Sr₄SbAsN [Cmcm] by r2SCAN+rVV10 → number of electrons in occupied 5s states per Sb atom 1.8, Sb 5s-band center vs. EF (occupied states) -7.83 eV, number of electrons in occupied 5p states per Sb atom 4.8, Sb 5p-band center vs. EF (occupied states) -0.88 eV, number of electrons in occupied 4s states per As atom 1.8, As 4s-band center vs. EF (occupied states) -8.89 eV
La₂PtCuAu [P2₁/m] by DFT (r2SCAN) → number of electrons in occupied 5d states per La atom 2.2, La 5d-band center vs. EF (occupied states) -2.56 eV, number of electrons in occupied 4f states per La atom 0.2, La 4f-band center vs. EF (occupied states) -2.43 eV, number of electrons in occupied 5d states per Pt atom 8.9, Pt 5d-band center vs. EF (occupied states) -3.59 eV